Task: estimate the PET-OMat-S (machine-learned potential) result for ZrNiSi4 (space group R-3m) (remark: without LO-TO splitting).
Answer: ω_max(Γ) 396 cm⁻¹